DFT results

Calculations on alpha-iron(II) sulfate with r2SCAN+U yield a vibrational free energy at 50 K of 92 meV per atom, a vibrational free energy at 100 K of 90 meV per atom, a vibrational free energy at 200 K of 82 meV per atom, a vibrational free energy at 298 K of 68 meV per atom, a vibrational free energy at 600 K of -7 meV per atom and a vibrational free energy at 1000 K of -158 meV per atom.
With DFT-r2SCAN, we obtain for MgHfN2 (space group I41/amd) a vibrational free energy at 50 K of 68 meV per atom, a vibrational free energy at 100 K of 67 meV per atom, a vibrational free energy at 200 K of 59 meV per atom, a vibrational free energy at 298 K of 44 meV per atom, a vibrational free energy at 600 K of -38 meV per atom and a vibrational free energy at 1000 K of -202 meV per atom.